First-principles data

O vacancy near the monoclinic-HfO2(001)/amorphous-SiO2 interface, site in the amorphous SiO2 film, 0.6 Å off interface 2, bonds to 1 hafnium and 1 silicon by TASK (remark: one site in one model; a metastable level in HSE06; the same calculation in HSE06 missed its lab check) => Fermi level above the monoclinic HfO2 VBM at which charge states +1 and 0 have equal formation energy 2.68 eV
Σ29 (730)[001] symmetric tilt grain boundary in bcc Mo by DFT (r2SCAN) (remark: this method missed its lab check) => grain boundary energy per unit area 2.242 J/m², excess volume per unit area 0.25 Å
atomic C adlayer on Al/Ni-terminated NiAl(110), in-plane cell area 0.94 nm² by optB88-vdW//rev-vdW-DF2 (remark: not checked against measurements) => average formation energy per adsorbate with respect to CH4 and H2 gases, 1.1 adsorbates/nm² 2.00 eV, average formation energy per adsorbate with respect to CH4 and H2 gases, 4.3 adsorbates/nm² 2.47 eV
tetragonal hafnium oxide, Cr(Hf), using elemental reference phases for the atomic chemical potentials by rev-vdW-DF2 with HSE06 band edges (remark: not checked against measurements) => energy of defect formation with the Fermi level at the gap centre 5.60 eV, defect charge state q (EF at midgap) -1 e
C (space group Fd-3m), O on C's site, in its lowest form at each charge by hybrid DFT (HSE06) => E_f(strained) − E_f(unstrained) for q = -1 at EF = E_VBM, hydrostatic ΔV/V0 = -1.5% 209 meV, E_f(strained) − E_f(unstrained) for q = -1 at EF = E_VBM, hydrostatic ΔV/V0 = +1.5% -208 meV, ΔEf at -2% biaxial strain in the (001) plane, lowest-energy defect orientation, q = -1, EF = E_VBM -41 meV, ΔEf at +2% biaxial strain in the (001) plane, lowest-energy defect orientation, q = -1, EF = E_VBM -943 meV, ΔE_form (-1% strain, uniaxial stress ∥ [110], q = -1, EF at VBM, most stable orientation) -125 meV, ΔE_form (+1% strain, uniaxial stress ∥ [110], q = -1, EF at VBM, most stable orientation) -255 meV
gas-phase dissociative ionization e⁻ + Zr(MeCp)Me(OMe) → Zr(MeCp)(OMe)⁺ + CH3 + 2 e⁻ by PBE0-D3(BJ)//ωB97X-D3(BJ) (remark: not checked against measurements) => 0 K thermochemical threshold energy 8.50 eV
4H-LaYO3, at equilibrium lattice parameters by r²SCAN+rVV10 (remark: not checked against measurements; the 4H hexagonal cell is probably only metastable; the 4H hexagonal cell is partly reconstructed; the 4H hexagonal cell's phonons weren't tested) => energy above the perovskite phase 529.5 meV per formula unit
copper interstitial in amorphous GeSe, charge state 0, ground-state site in each structural model, averaged over models by DFT (r2SCAN) (remark: a learned potential made the glass; charge or spin leaves the guest in some cells; an electronic state is unsure) => electrons lost by Cu according to Bader charge analysis 0.32 e, total magnetic moment 1 μ_B